Ba3Cr2MoO9 (P63/mmc): theory against experiment

Lattice constant a: calculated: PBE+U 5.764 Å | measured: 5.72 Å (hexagonal BaTiO3 type)
Lattice constant c: calculated: PBE+U 14.18 Å | measured: 14 Å (hexagonal BaTiO3 type)